Simulation summary

orthorhombic Cd3BeO4 in Pmn21 was studied in r2SCAN, where its hole mass (along a) equals 0.83 m_e, its hole mass (along b) equals 2.4 m_e and its hole mass (along c) equals 3.6 m_e.

Within r2SCAN, monoclinic Ba2Ag3In in Cm is found to have a formation energy of -0.33 eV per atom.

monoclinic NaCu(SO4)F in C2/c was studied in r2SCAN+U, where its formation energy equals -1.77 eV per atom.

Within r2SCAN+U, monoclinic ScMoO2 in C2/c is found to have an electron mass (along c) of 0.083 m_e, an electron mass (along b) of 0.25 m_e and an electron mass (normal to the bc plane) of 18 m_e.